- Ba₂Ni₂Cu intermetallic (space group No. 164): r²SCAN ħω_p (minimum over directions) 2.44 eV, ħω_p (largest principal component) 3.28 eV, ωp (E ∥ a) 3.28 eV, plasma energy along the b direction 3.28 eV, ωp,c 2.44 eV, root mean square Fermi velocity 4.14 10⁵ m/s
- Ba8O7 (space group Fm-3m): LDA (remark: the magnetic order is undecided) magnetic moment 0.08 μ_B/atom
- Ta3C2N (space group R-3m): r²SCAN magnetic moment 0.00 μ_B/atom
- magnesium zinc oxide Mg₂ZnO₃ (space group No. 71): r²SCAN magnetic moment 0.00 μ_B/atom
- Cs₂KSc(BO₃)₂ (space group No. 4), (100)-oriented surface: r²SCAN surface energy σ 0.45 J m-2
- In₃AsP₂ (space group No. 44), (132)-oriented surface: r²SCAN surface energy σ 0.67 J m-2
- hexagonal WSi₂ (space group No. 180): r²SCAN theoretical density 9.96 g cm⁻³, atomization energy per atom 6.01 eV/atom [measured: density 10.12 g/cm³ (CrSi2 type (C40), X-ray density)]
- corundum-type Cr₂O₃: r²SCAN+U magnetic moment 0.00 μ_B/atom
- Be₂TeSe (space group No. 33): r²SCAN+rVV10 magnetic moment 0.00 μ_B/atom
- Cs₂GeO₃ (space group No. 12), (111̄)-oriented surface: r²SCAN surface energy σ 0.21 J m-2
- PbAs₂O₆ (space group No. 162): r²SCAN magnetic moment 0.00 μ_B/atom
- barium lead telluride Ba₂Pb₅Te₂ (space group No. 129): r²SCAN, from the optical spectrum plasma frequency of the Drude term 3.60 eV
- Ba₃BiC₃H₃TeIF₆ (space group No. 143): rev-vdW-DF2 theoretical density 5.03 g cm⁻³, energy relative to competing phases 32 meV atom⁻¹
- InAsSe (space group No. 62): HSE06 calculated band gap Eg 1.20 eV
- lithium barium indium sulfide LiBaInS₃ (space group No. 63): vdW-DF3-opt2 magnetic moment 0.00 μ_B/atom
- cesium praseodymium copper telluride CsPrCuTe₃ (space group No. 63), (130)-oriented surface: r²SCAN+rVV10 surface energy σ 0.36 J m-2